Calculated properties

The reaction Sn(THF)* + 4 F* → Sn vacancy + SnF4(THF)(g) at a top Sn atom (originally bonded to 5 O and 1 F) on fluorinated rutile SnO2(110) (9.3 F/nm²) (1.29 nm² slab cell) was studied in RPBE//r2SCAN+rVV10 (remark: not checked against measurements; a state may be metastable; sensitive to the slab's thickness), where its ΔE_des of the etch product equals 0.18 eV. Within HSE06 ΔSCF, a Si atom (bonded to 4 Si at 2.34 to 2.60 Å; 2.1 Å from the defect's centre; 7.7 Å into the Si0.5Ge0.5 from the other interface) at a Ge vacancy (charge -2; 7.8 Å into the Si0.5Ge0.5 from the interface) in a stack of pseudomorphic Si0.5Ge0.5 on Si(001) (remark: atoms' shifts narrowly missed their lab check; one small model of the interface; the frozen core made Si's shifts 12% too large in test molecules) is found to have a Si 2p CLS vs. the mean BE in the defect-free Si0.5Ge0.5 interior of -0.78 eV. Within HSE06 on r2SCAN geometries, GaN (P63mc) with Sn on 2.78% of the N sites (1.2×10²¹ cm⁻³) (periodic array of neutral dopants, at the undoped r2SCAN lattice, no spin-orbit coupling) (remark: not checked against measurements) is found to have a calculated mean energy of the second-lowest majority-spin Sn p level in the gap (above the valence band edge) of 1.41 eV, a calculated bottom of the second-lowest majority-spin Sn p level in the gap (above the valence band edge) of 1.35 eV, a calculated top of the second-lowest majority-spin Sn p level in the gap (above the valence band edge) of 1.43 eV, a filling of the second-lowest majority-spin Sn p level in the gap of 100 % and a share on Sn of the second-lowest majority-spin Sn p level in the gap of 35 %. Within DFT (PBEsol), a copper substitutional on zinc (CuZn) in B4 ZnO (+1 charge state with 2 unpaired e⁻) (remark: its small supercell probably lowers the symmetry; from a small supercell, whose images affect the defect strongly; sensitive to a small gap between the defect's levels) is found to have an on-site spring constant k_min of copper in the most compliant direction of 7.5 eV/Å², an on-site IFC of Cu (intermediate axis) of 9.3 eV/Å² and a Cu self-force constant along the stiffest principal axis of 11.5 eV/Å².